Simulation summary

When SiI$_4$/Si(100)-(2×1)-H (one H bonded to each dimer atom) (associative (non-dissociative) adsorption at 0.85 nm⁻²) is calculated with r²SCAN+rVV10, the net Bader charge of the adsorbate is 0.02 e and the E$_{vac}$(after adsorption) − E$_{vac}$(before adsorption) is -0.04 eV. When the Si-O hydrolysis step in acidic wet etching of SiO$_2$ (modeled by the Si(OH)$_3$-OSiH$_3$ cluster) with aqueous H$_3$O⁺ (1 further explicit water, etchant at 1 mol/L, associative path) is calculated with DLPNO-CCSD(T)/CBS//B3LYP-D4 plus ωB97M-V/SMD solvation (remark: this method missed its lab check; with so few waters the separated reactants lie too high, so the etchant seems too reactive), the ΔG‡(25 °C, largest rise from reactants or any earlier minimum) is 79.4 kJ mol⁻¹ and the lg(k/s⁻¹) per bond from Eyring theory at 25 °C and c(etchant) = 1 mol/L is -1.1. When the gas-phase dissociation InCl(NEt2) → In(NEt2) + Cl is calculated with ωB97M-V//ωB97X-D3(BJ) (remark: not checked against measurements), the bond dissociation energy D_0 is 2.47 eV. We ran r²SCAN-D4/SMD//B3LYP-D4 on the aqueous cleavage of the Si-N bond of Si(OH)2-NH in the ring Si(OH)2NH(SiH2NH) (a cluster model of silicon nitride) by F⁻ (3 added explicit waters, c(etchant) = 1 mol/L, along the associative path) (remark: this method missed its lab check; ωB97M-V's Si-N barriers are far below those from measured etch rates) and found that its ΔG‡(25 °C, largest rise from reactants or any earlier minimum) is 29.9 kJ mol⁻¹ and its lg(k/s⁻¹) per bond from Eyring theory at 25 °C and c(etchant) = 1 mol/L is 7.6. When an Cs adatom on suspended graphene with a double vacancy in which 4 of the edge carbons are substituted by O is calculated with HSE06+rVV10 on r²SCAN+rVV10 geometries (remark: not checked against measurements), the penetration barrier through the sheet from the landing site is 6.33 eV. When a substrate-free layer, 1.84 nm thick, parallel to the (111) plane of CoSi$_2$ (Fm$\bar{3}$m, No. 225) (conduction along [10$\bar{1}$] at 300 K, slab of 18 atomic layers cleaved to leave Si 0.77 Å above the underlying Co plane on each face, ordered array of 8.2 H adatoms per nm² on the upper face) is calculated with PBEsol on rescaled r²SCAN geometries (remark: not checked against measurements), the ballistic-limit G/W (chemical potential shift Δμ = -0.2 eV) is 17.8 G₀/nm, the ballistic-limit G/W (chemical potential shift Δμ = -0.1 eV) is 16.3 G₀/nm, the ballistic-limit G/W (chemical potential shift Δμ = +0.1 eV) is 15.5 G₀/nm and the ballistic-limit G/W (chemical potential shift Δμ = +0.2 eV) is 14.4 G₀/nm. We ran ωB97X-D3(BJ) on the gas-phase reaction Al(CH3CH(CH3)O)(CH3)2 + HOSiH2OSiH2OH → Al(OSiH2OSiH2OH)(CH3CH(CH3)O)(CH3) + CH4 (second reactant: a molecular model of a pair of neighbouring silanols; surface modeled: silica) and found that its activation entropy at 298 K and 1 bar relative to the separated reactants on the singlet surface is -230.5 J/(mol K) and its ZPE contribution to ΔH‡ relative to the separated reactants on the singlet surface is -0.5 kJ mol⁻¹. We ran RPBE//rev-vdW-DF2 on the reaction Mo(acac)2* + O* → Mo(acac)* + CH3C(O)2CHC(CH3)O* on Mo(110) (acac: acetylacetonate) (remark: this method puts whole depositions too far uphill) and found that its reaction energy relative to isolated adsorbed species, without coadsorbate interactions is 1.09 eV. We ran RPBE//rev-vdW-DF2 on adsorbed CHNH$_2$ on Ru(10$\bar{1}$1) (remark: the same calculation in rev-vdW-DF2 missed its lab check) and found that its formation energy relative to CH$_4$(g), NH$_3$(g) and H$_2$(g) is 1.12 eV. When an O atom (bonded to 4 In at 2.14 to 2.24 Å) in In-Zn-O in the amorphous phase (In:Zn at. ratio 1:1) (defect-free quenched configuration #2) is calculated with r²SCAN with semicore states (remark: such values missed their lab check; a learned potential made the glass), the ¹⁷O quadrupolar coupling constant C_Q is -2.06 MHz. We ran r2SCAN meta-GGA on an In atom (neighbours O at 2.03, 2.05, 2.06 and 2.12 Å; nearest metal In at 3.33 Å; 2.32 Å from the defect) at an O vacancy (charge +2; the missing O was bonded to 4 In; nearest metals In at 2.2 Å, In at 2.3 Å, In at 2.3 Å, In at 2.7 Å and In at 3.6 Å) in amorphous In2O3 (remark: such values missed their lab check, which had only other elements; a learned potential made the glass; includes a lasting rearrangement of the glass) and found that its ¹¹⁵In quadrupolar coupling constant C_Q is 167 MHz and its EFG asymmetry parameter η is 0.24. When gaseous TiF2(OH)2⁻ (doublet, anion of: difluorodihydroxotitanium) is calculated with ωB97X-D3(BJ), the net Hirshfeld charge on the Ti atom is 0.43 e, the Hirshfeld charge on each F atom is -0.37 e, the Hirshfeld group charge of each hydroxido ligand is -0.34 e, the Hirshfeld spin density on Ti is 0.90, the unpaired spin population on each fluorine from Hirshfeld analysis is 0.02 and the spin population on each coordinated hydroxide from Hirshfeld analysis is 0.03.